- monoclinic gallia, Li–Sn complex (LiGa–SnGa), charge -1, on the Ga site with 6 O at 1.94 to 2.07 Å: DFT-r2SCAN QTAIM charge of a single O atom 3.3 Å away from the defect centre -1.31 e, average net Bader charge of 2 oxygen atoms at a distance of 3.4 Å from the defect centre -1.31 e, QTAIM charge of a single O atom 3.5 Å away from the defect centre -1.31 e, QTAIM charge of a single Ga atom 4.0 Å away from the defect centre 2.00 e, QTAIM charge of a single Ga atom 4.4 Å away from the defect centre 1.99 e, QTAIM charge of a single Ga atom 4.7 Å away from the defect centre 2.00 e
- monoclinic zirconium oxide in P21/c, Ca–Ge complex (CaZr–GeZr), charge -2: DFT-r2SCAN QTAIM charge of a single O atom 0.9 Å away from the defect centre -1.32 e, QTAIM charge of a single O atom 2.2 Å away from the defect centre -1.30 e, QTAIM charge of a single O atom 2.4 Å away from the defect centre -1.31 e, QTAIM charge of a single O atom 2.5 Å away from the defect centre -1.36 e, QTAIM charge of a single Zr atom 2.9 Å away from the defect centre 2.65 e, QTAIM charge of a single Zr atom 3.0 Å away from the defect centre 2.66 e
- monoclinic hafnium dioxide in P21/c, Sc–Zr complex (ScHf–ZrHf), charge -1: DFT-r2SCAN QTAIM charge of a single O atom 0.6 Å away from the defect centre -1.29 e, QTAIM charge of a single O atom 2.3 Å away from the defect centre -1.29 e, QTAIM charge of a single O atom 2.4 Å away from the defect centre -1.36 e, QTAIM charge of a single O atom 2.5 Å away from the defect centre -1.29 e, q_Bader(O) for one atom 2.9 Å from the defect center (lower of 2 distinct values at this distance) -1.36 e, partial charge q from Bader analysis of one O atom 2.9 Å away from the defect center, the higher in signed value of 2 types there -1.30 e
- Ir(111) slab with a p(2×2) array of O adatoms in threefold fcc positions (¼ monolayer), surface O atom (bonded to Ir, and to Ti of the adsorbate; 0.8 Å above the adsorbate-free surface's top heavy atom) beside intact adsorbed TiI4, coverage 0.98 per nm²: r²SCAN on r²SCAN+rVV10 geometries (remark: at best metastable, as a reacted form is lower; a bond of the surface opens) Bader effective charge of oxygen in the ground state -0.90 e, O Bader charge (core-hole state, incl. hole charge) -0.65 e
- α-aluminium oxide, C–Cu complex (C_O–Cu_i), charge -1: DFT-r2SCAN QTAIM charge of a single O atom 3.6 Å away from the defect centre -1.69 e
- bare, unpassivated (111) Cu2O, O atom (bonded to C, and to Cu of the surface) of intact adsorbed acetic acid, coverage 0.81 per nm²: r²SCAN on r²SCAN+rVV10 geometries (remark: another termination may be more stable; the surface is metastable, as it has a lower form; includes a rearrangement of the slab) Bader effective charge of oxygen in the ground state -1.22 e, O Bader charge (core-hole state, incl. hole charge) -0.72 e, ΔN_Bader of the adsorbate (core-hole state minus ground state, overestimates charge transfer) 0.22
- α-quartz silicon dioxide, Ir at an interstitial site (Ir_i), charge +3: DFT-r2SCAN QTAIM charge of a single O atom 3.7 Å away from the defect centre -1.61 e
- bare MgO(100), O atom (bonded to C; O-C 1.14 Å; one of 2 alike) of intact adsorbed Mo(CO)6, coverage 0.71 per nm²: r²SCAN on r²SCAN+rVV10 geometries (remark: a bond of the surface opens) Bader effective charge of oxygen in the ground state -1.14 e, O Bader charge (core-hole state, incl. hole charge) -0.68 e, ΔN_Bader of the adsorbate (core-hole state minus ground state, overestimates charge transfer) 0.12
- hafnium zirconate in Pc, Al–La complex (AlZr–LaZr), polar orthorhombic phase, Hf and Zr in alternate (001) planes, charge -2: DFT-r2SCAN partial charge q from Bader analysis of one O atom 2.9 Å away from the defect center, the higher in signed value of 2 types there -1.33 e, QTAIM charge of a single O atom 3.4 Å away from the defect centre -1.31 e, q_Bader(O) for one atom 3.5 Å from the defect center (lower of 2 distinct values at this distance) -1.45 e, partial charge q from Bader analysis of one O atom 3.5 Å away from the defect center, the higher in signed value of 2 types there -1.29 e, QTAIM charge of a single O atom 3.8 Å away from the defect centre -1.32 e, average net Bader charge of 2 oxygen atoms at a distance of 4.0 Å from the defect centre -1.34 e
- hydroxylated hexagonal La2O3(0001) with a surface OH concentration of 10.0 × 10¹⁴ cm⁻², surface O atom (bonded to 2 La, and to Ta of the adsorbate; level with the adsorbate-free surface's top heavy atom) beside the adsorbed product of the step O-Ta(NMe2)4* + H2O → O-Ta(NMe2)3(OH)* + HNMe2 (earlier: Ta(NMe2)5 binds at O-H and loses NMe2 as HNMe2), coverage 0.83 per nm²: r²SCAN on r²SCAN+rVV10 geometries (remark: one of several forms of this termination; the surface is metastable, as it has a lower form; the product may have lower forms) Bader effective charge of oxygen in the ground state -1.24 e
- quartz-type germanium oxide, substitutional Ti on the Ge site (TiGe), charge 0, atom: O with 1 Ge at 1.74 Å and 1 Ti at 1.81 Å, 1.8 Å from the defect: DFT-r2SCAN ground-state partial charge on oxygen from Bader analysis -1.19 e, defect-induced change in the Bader charge on oxygen 0.07 e
- 4H-carborundum, O–Ti complex (OC–TiSi), 4H polytype, charge +2, on the C site with 4 Si at 1.88 to 1.90 Å and the Si site with 4 C at 1.88 to 1.89 Å, atom: O with 3 Si at 1.95 to 1.97 Å and 1 Ti at 2.05 Å, part of the defect: DFT-r2SCAN ground-state partial charge on oxygen from Bader analysis -1.62 e